{"formula": "In₂Ga₃P₃Sb₂", "sg": "R3m, rhombohedral", "xc": "DFT-PBEsol", "remark": "without LO-TO splitting", "top zone-centre optical mode [1/cm]": 352}
{"formula": "AgGeBi", "sg": "P3m1, trigonal", "xc": "DFT-HSE06", "remark": "doubtful: the cell's symmetry or starting geometry may have kept it from a lower structure; without LO-TO splitting", "top zone-centre optical mode [1/cm]": 173}